| compound | symmetry | case | functional | average DOS within approximately ±0.2 eV of the Fermi level [states/eV per atom] |
|---|---|---|---|---|
| PdAgSn4 | P4/mmm | (101) surface, 15.1 Å film | DFT-HSE06 | 0.407 |